Calculated properties

| formula | symmetry | case | theory | remark | result |
|---|---|---|---|---|---|
| (001)-oriented anatase TiO2 after surface hydroxylation (4.7 × 10¹⁴ terminal OH groups/cm²) | - | surface Ti atom (bonded to 5 O, and to S of the adsorbate; 1.6 Å below the adsorbate-free surface's top heavy atom) beside intact adsorbed MeSH, θ = 0.78 nm⁻² | PBEsol ΔSCF on r²SCAN+rVV10 geometries | its lab check passed, but had no case like this; the real surface's full reconstruction is left out; less sure for a transition metal in a compound | ΔBE(Ti 2p3/2) vs. the substrate peak -0.16 eV |
| a-SiO2 (4.1 OH/nm²) | - | band of the symmetric C-H stretch of CH3 bonded to C (mixed with the antisymmetric C-H stretch of CH3 bonded to N; one mode per cell) at the reacting site after the step O-H* + (O)2Hf(NEtMe)2* → (O)3Hf(NEtMe)* + HNEtMe (earlier: Hf(NEtMe)4 binds at O-H and loses NEtMe as HNEtMe, then the grafted group loses NEtMe as HNEtMe to another O-H), 1.5 nm² surface cell | PBEsol | not checked against measurements; one small patch, and a learned potential made the glass; the product may have lower forms | out-of-plane IR intensity per cell 0.2 km/mol |
| AlN | - | Ca_Al–Be_Al pair, charge -1, spin 1/2, about C1 symmetry, nucleus: Ca with 5 N at 2.18 to 2.92 Å, part of the defect, 2.21 Å from the atom with the most spin | DD-PBE0 on HSE06 geometries | - | ⁴³Ca quadrupolar coupling constant C_Q -2.40 MHz; N↑ − N↓ in the atom's Voronoi cell 0.051 electrons |
| m-ZrO2 | - | La_Zr–C_O pair, charge 0, spin 1/2, on the O site with 4 Zr at a mean 2.21 Å, about C1 symmetry, nucleus: O with 1 C at 1.39 Å and 3 Zr at 2.23 to 2.45 Å, 1.39 Å from the atom with the most spin | HSE06 | - | site-projected net spin of p character (PAW sphere) 0.154 electrons |
| Ti-O bond scission in TiF3-OSi(OH)3 (Ti silicate cluster model) by aqueous HF in the presence of H3O⁺ | - | 3 more waters included explicitly, 1 mol dm⁻³ etchant with its components already associated, metal first takes up the new ligand | r²SCAN-D4/SMD//B3LYP-D4 | this method missed its lab check; includes the metal's uptake of water; the metal may hold too few waters; forms with a further bridge, which can be much lower, were left out | G(product complex) − G(separated reactants) at 25 °C -34.5 kJ mol⁻¹ |
| scandium- and hydrogen-doped tetragonal Hf0.5Zr0.5O2 (space group P42/nmc) with Sc on 3.12% of the cation sites and H on 1.56% of the anion sites | - | relaxed lattice parameters and positions (zero stress), one Zr16Hf15ScO63H SQS, no configurational averaging | HSE06 | the same calculation in r2SCAN+rVV10 missed its lab check; functionals disagree widely | average low-frequency dielectric constant at constant strain 60.6; minimum principal value of the static relative permittivity tensor at fixed strain 18.2; intermediate principal value of the clamped static dielectric tensor 79.7; largest principal static dielectric constant at fixed strain 83.9 |
| tetragonal ordered Ga0.5Al0.5Sb | P-4m2 | Bi_Ga center, ordered alloy | r²SCAN+rVV10 with HSE06 band edges | spin-orbit coupling matters here, and is left out | ε(+/0) − E_v 0.51 eV; donor ionization energy (+/0) 0.58 eV |
| free-standing (001) slab of tetragonal (P42/nmc) HfO2 with 6 cation layers | - | Miller indices referred to a 3.6 × 3.6 × 5.2 Å cell, under +3% biaxial strain, clean surfaces | one-shot HSE06 on r²SCAN+rVV10 orbitals and geometries | not checked against measurements; it may have no barrier to the lower form; only metastable; the k-mesh can miss a band edge | electron affinity E_vac − E_C (bulk E_C, avg. of both faces) 2.58 eV |
| C-type Y2O3 | - | Cl_O center, net spin moment: 0 μB for charge +1, 1 μB for charge 0 | HSE06 | the host also self-traps holes; such values missed their lab check | full width at half maximum of the emission band at 0 K for hole capture at charge 0 0.55 eV |
| perovskite-type SrTiO3/BaZrO3 superlattice with (111) interfaces | - | alternating 2 and 2 cation layers, zero stress, P1, pseudocubic a ≤ b ≤ c, monodomain at 0 K, clamped | r²SCAN+rVV10 with PBEsol's Born charges and ε∞ | this method missed its lab check; functionals disagree on how polar it is; the cell is polar, so this may be a frozen ferroelectric's response; omits the quantum motion that keeps real SrTiO3 non-polar | mean zero-frequency dielectric permittivity ε(0) 338; static dielectric constant along the stacking direction 116; ε_s along a 331; zero-frequency dielectric constant for E ∥ b 334; c-axis static κ 347 |
| TaN | P-62m | dissolved Sn, rich limits set by the pure elements or spontaneous vacancies, ignoring other compounds | r2SCAN | not checked against measurements; may not be converged with the cell's size; this route is in doubt | Q_int (equilibrium, Ta-rich, from the most stable site) 10.95 eV; Q_int (equilibrium, N-rich, from the most stable site) 13.65 eV |
| MgO | - | Ti_Mg–B_Mg pair, charge +1, C1 symmetry, local vibrational mode: the 2nd highest of 4 | r2SCAN | its lab check passed, but had no case like this | isotopic shift Δν in the harmonic approximation (¹⁰B relative to ¹¹B at the B atom of the defect) 40.9 cm^-1 |
| Si4O5N2 on (001)-oriented Si | - | N atom (bonded to 3 Si at 1.71 to 1.93 Å; 4.2 Å from the defect's centre; 4.1 Å into the amorphous Si4O5N2 from the other interface) at a Si dangling bond (backed by two N and one O) with added O (charge -1; 2.7 Å into the amorphous Si4O5N2 from the interface) in a stack | HSE06 ΔSCF | atoms' shifts narrowly missed their lab check; one small model of the interface | N 1s XPS peak shift toward higher binding energy from the average position inside the amorphous Si4O5N2 before the defect is introduced -1.75 eV |
| AlI3 adsorbed on Al/Rh-terminated RhAl(110) precovered with 3.0 PF3 per nm² | - | 1.01 nm² cell | r²SCAN+rVV10//rev-vdW-DF2 | the same calculation in rev-vdW-DF2 missed its lab check on clean surfaces; a bond is so stretched that an adsorbate may be little more than its pieces; an adsorbed state may be short-lived; it may split as it lands | adsorption energy ΔE_ads (exothermic negative) -3.14 eV; change in adsorbate binding energy from the clean surface (positive = weakened, negative = strengthened) 0.19 eV |
| transition state for conversion of SiH2Cl2 and PH3 into PH2SiHCl2 and H2 by homogeneous vapor-phase protonolysis | - | along the singlet reaction coordinate | ωB97X-D3(BJ) | - | imaginary frequency ν‡ (absolute value) 1608 cm^-1; length of the additional H-P bond between the two reactants 2.17 Å; Mayer bond order of the additional H–P bond between the two reactants 0.15; Hirshfeld partial charge summed over the first reactant's atoms -0.23 e |
| diamond (C) | - | V_C–Se_C pair, lowest-energy state along the hop path | r2SCAN | depends on the cell's size; a rival form or path lies close; this method missed its lab check | P_min (q = 0), lowest principal value of the elastic dipole tensor P_ij (P > 0 for expansion) -19.3 eV; intermediate eigenvalue of the elastic dipole tensor in charge state 0 (positive for lattice expansion) 31.4 eV; maximum eigenvalue of the elastic dipole tensor P_ij for q = 0 (positive = expansive) 31.4 eV |